Calculated properties

* bare, unpassivated (001) surface of the monoclinic polymorph of HfO₂, surface O atom (bonded to 2 Hf, and to B of the adsorbate; level with the adsorbate-free surface's top heavy atom) beside intact adsorbed BF3, coverage 0.95 per nm²: r²SCAN ΔSCF on r²SCAN+rVV10 geometries (remark: its lab check passed, but had no case like this; the surface is metastable, as it has a lower form; partly dissociated, with a bond stretched by over 18%; at best metastable, as a reacted form is lower; a bond of the surface opens) O 1s core ionization energy (relative to the vacuum level of the surface with no adsorbate, calibrated using one experimental peak) 537.11 eV, O 1s CLS relative to the substrate component 1.06 eV, initial-state part of BE(O 1s) − BE(substrate O 1s) 0.10 eV, final-state component of the O 1s CLS (referenced to the substrate line) 0.96 eV
* α-cristobalite SiO2(101) with 4.9 single silanols per nm², O atom (in C7H9O3Ru; bonded to 2 O) of the adsorbed product of the step O-Ru(EtCp)* + O3 → O-Ru(EtCpO3)* (earlier: Ru(EtCp)(dmpd) binds at O-H and loses dmpd as Hdmpd; dmpd = 2,4-dimethylpentadienyl), coverage 0.61 per nm²: HSE06 ΔSCF on r²SCAN+rVV10 geometries (remark: its lab check passed, but had no case like this; the product may have lower forms; less sure, as electrons probably drifted into a level that the hole pulls down) O 1s core ionization energy (relative to the vacuum level of the surface with no adsorbate, calibrated using one experimental peak) 540.44 eV, O 1s CLS relative to the substrate component 2.49 eV